DFT results

DD-r²SCANH predicts that trigonal Ag₂LiCsTe₂ (P3̄m1, no. 164) has a calculated minimum direct energy gap of 1.698 eV.
hybrid DFT (HSE06) predicts that NaGaGeO4 (I-4) has a calculated minimum direct energy gap of 5.330 eV.
HISS+SOC gives trigonal ordered Sc₀.₁₂₅Al₀.₈₇₅N (P3m1, no. 156) a calculated minimum direct energy gap of 4.912 eV.
hybrid DFT (HSE06) gives orthorhombic Al₂B₃N₅ (Imm2, no. 44) (under biaxial strain of -1% in the (001) plane) a calculated minimum direct energy gap of 4.713 eV.
DFT (r2SCAN) predicts that rhombohedral Al₄ZnMgO₈ (R3m, no. 160) has a calculated minimum direct energy gap of 4.706 eV.
MN12-SX predicts that tetragonal Ba₂GeSiN₄ (I4̄, no. 82) has a calculated minimum direct energy gap of 3.862 eV.
HISS gives monoclinic AlIn₃P₃Sb (Cm, no. 8) a calculated minimum direct energy gap of 1.177 eV.
HSE03 predicts that tetragonal ZnMg₂O₃ (I4/mmm, no. 139) (16 GPa) has a calculated minimum direct energy gap of 5.670 eV.
hybrid DFT (HSE06) predicts that Rb2TlInO4 (P2/m) (-2% biaxial strain in the (010) plane) has a calculated minimum direct energy gap of 2.786 eV.
DFT (r2SCAN) gives cubic ZrRb₂Br₆ (Fm3̄m, no. 225) a calculated minimum direct energy gap of 3.101 eV.
HSE12 predicts that tetragonal CdSe (P4₂/mnm, no. 136) ([110], [001] shear strain component = +2.4%) has a calculated minimum direct energy gap of 1.928 eV, an elastic strain energy of 0.700 meV/atom and a shear stress σ_s of 0.309 GPa. In experiments on unstrained CdSe (P63mc), the band gap is 1.74 eV (300 K).
DD-r²SCANH gives trigonal SrLi₂S₂ (P3̄m1, no. 164) (with the lattice vectors of Li₂SrSe₂) a calculated minimum direct energy gap of 5.248 eV.
HISS+SOC gives tetragonal CuK₄CsO₂S (P4/mmm, no. 123) a calculated minimum direct energy gap of 3.241 eV, a hole effective mass m_h* harmonically averaged over directions of 3.423 m_e, a polycrystalline shear modulus in the Voigt-Reuss-Hill approximation of 11.89 GPa, a Young's modulus E in the Hill approximation of 31.22 GPa, a single-crystal elastic constant C11 of 48.66 GPa and a single-crystal elastic constant C12 of 11.99 GPa.
DD-r²SCANH gives RbMgCl3 (Pm-3m) a calculated minimum direct energy gap of 8.296 eV.
rVV10 gives rhombohedral In₄Ba₃O₉ (R3̄, no. 148) (with the lattice vectors of Ba₃Sc₄O₉) a calculated minimum direct energy gap of 1.994 eV.
PBEsol+D3 predicts that tetragonal CaLi₄N₂ (I4₁/amd, no. 141) (with the lattice vectors of Li₄SrN₂) has a calculated minimum direct energy gap of 1.316 eV.